First-principles data

HSE06 run on full-Heusler ZrRu2Sn (remark: doubtful) finished: calculated band gap = 0.51 eV
TM run on PdInSn (F-43m) finished: density of states within about 0.4 eV of the Fermi level = 0.368 states/eV per atom
SCAN run on Sc4SbS4 (I4/m) finished: energy of formation = -1.89 eV per atom
HSE06 run on In4AlAs5 (I-4m2) finished: energy of formation = -0.40 eV per atom